Calculated properties

AlGa2In3Sb6 (space group C222, #21) by DFT (r2SCAN) -> lowest ω_opt(Γ) (< 0 if imaginary) 47.15 1/cm
Sn2PbBaO6 (space group P4/mmm, #123), +0.8% biaxial strain in the (001) plane by DFT-PBE -> CBM effective mass 0.20 m0
Ge5C (space group P-62m, #189), -1% biaxial strain in the (0001) plane by DFT-PBE -> atomic volume 18.9 Å^3/atom
TaNb2N3 (space group P-3m1) by SevenNet-l3i5 (machine-learned potential) -> ΔHf -0.90 eV per atom
MoWO6 (space group P21, #4), -2.25% uniaxial strain along [010] by PET-MAD-S 1.6 (machine-learned potential) -> atomic volume 13.6 Å^3/atom
In5GaN4As2 (space group P31m) by SevenNet-0 (machine-learned potential) (remark: without LO-TO splitting) -> highest optical phonon frequency at Γ 439 1/cm
Sr2PtTeO6 (space group I4/m), at 6 GPa by DFT-PBEsol (remark: doubtful: the gap is so narrow that the bands may be crossed or inverted) -> calculated smallest direct gap 0.057 eV
CrOCl (space group P2/c, #13) by SCAN (remark: doubtful) -> CBM effective mass 2.31 m0